pristine TiN(100), MoCl5 adsorbed on a full inhibitor layer of CF3C2H4SH (bound by CF3C2H4SH → C3H4SF3* + ½ H2; 5.6 per nm²), less one molecule per cell,, 1.78 nm² surface unit cell
functional: transition-state theory on r²SCAN+rVV10
remark: not checked against measurements; its electronic state is in doubt; with estimated vibrations
log10 of the molecular desorption rate constant in s⁻¹ at 250 °C: 12.5

a-SiO2 with an OH site density of 4.1 sites/nm², reaction O-H* + Ru(EtCp)2 → O-Ru(EtCp)* + EtCpH (Ru(EtCp)2 = bis(ethylcyclopentadienyl)ruthenium) at a full inhibitor layer of benzotriazole (bound by benzotriazole + OH* → C6H4N3* + H2O; 2.1 per nm²), 1.45 nm² supercell, gas pressure 10 Pa
functional: transition-state theory on ωB97M-V//r²SCAN+rVV10
remark: not checked against measurements; one patch of a glass that a learned potential made; the separated products may be too high; the slab has a lower form; with estimated vibrations
log10(k_des/s⁻¹) of the gaseous product at 250 °C: 10.2

clean (111) surface of copper, reaction Hf(MeCp)2Me2 → Hf(MeCp)2Me* + Me* (Hf(MeCp)2Me2 = dimethylbis(methylcyclopentadienyl)hafnium) at a full inhibitor layer of butanethiol (bound by BuSH → C4H9S* + ½ H2; 6.1 per nm²), less one molecule per cell,, 1.48 nm² supercell, gas pressure 10 Pa
functional: transition-state theory on optB88-vdW//r²SCAN+rVV10
remark: not checked against measurements; a higher saddle may lie on the way; a surface atom is drawn up, over an unknown barrier; from a constrained structure, not a true saddle; its electronic state is in doubt; the inhibitors move aside, over an unknown barrier; with estimated vibrations
log10 of the rate constant from the adsorbed state in s⁻¹ at 250 °C: -17.5

bare W(110), dichlorobis(cyclopentadienyl)hafnium adsorbed on a full inhibitor layer of butanethiol (bound by BuSH → C4H9S* + ½ H2; 6.1 per nm²), 1.48 nm² cell, gas at 10 Pa
functional: transition-state theory on r²SCAN+rVV10
remark: not checked against measurements; with estimated vibrations
log10 θ_eq of the intact molecule at 250 °C, neglecting reactions: -11.0

clean (0001) surface of ruthenium, reaction Ir(acac)3 → C15H20IrO6* + H* (by C-H scission; Ir(acac)3 = tris(acetylacetonato)iridium), 1.57 nm² surface unit cell
functional: RPBE//r²SCAN+rVV10
remark: r2SCAN+rVV10 missed its lab check on barriers
energy of the transition state with respect to the separated reactants: 1.74 eV

a-HfO2 with an OH site density of 6.7 sites/nm², reaction [C2H5O]* + Hf(MeCp)2Me(OMe) → Me* + [C2H5O]Hf(MeCp)2(OMe) (Hf(MeCp)2Me(OMe) = methoxo(methyl)bis(methylcyclopentadienyl)hafnium) at a full inhibitor layer of ethanol (bound by EtOH + OH* → C2H5O* + H2O; 5.9 per nm²), 1.19 nm² supercell, gas pressure 10 Pa
functional: transition-state theory on rev-vdW-DF2//r²SCAN+rVV10
remark: not checked against measurements; a higher saddle may lie on the way; one patch of a glass that a learned potential made; with estimated vibrations
log10 of the net rate per site in s⁻¹ at 150 °C, ignoring competing reactions: -39.0
log10 of the net rate per site in s⁻¹ at 250 °C, ignoring competing reactions: -32.4
log10 of the net rate per site in s⁻¹ at 350 °C, ignoring competing reactions: -27.8